Crystal	Symmetry	Functional	Result
triclinic Mn₆O₅F₇	No. 1	r²SCAN+U shifted to the HSE06 gap	refractive index at 589 nm in a direction 30° from the a axis 1.96; n at 589 nm along the indicatrix axis 19° from the crystallographic c axis 2.46; n (λ = 589 nm, E at 32° to b) 2.70
C12H20	P-1	r²SCAN+rVV10 shifted to the HSE06 gap	refractive index at 589 nm in a direction 20° from the a axis 1.65; n (λ = 589 nm, E at 19° to b) 1.65; n at 589 nm along the indicatrix axis 25° from the crystallographic c axis 1.80
orthorhombic AgAlO₂	No. 33	r²SCAN shifted to the HSE06 gap	refractive index along the a axis at 589 nm 1.94; b-axis refractive index at 589 nm 1.93; index of refraction for c-polarized light (589 nm) 1.95
monoclinic TlCdIBr₂	No. 11	r²SCAN shifted to the HSE06 gap + SOC	b-axis refractive index at 589 nm 2.22; n at 589 nm along the indicatrix axis 26° from the crystallographic c axis 2.23; refractive index at 589 nm in a direction 18° from the a axis 2.29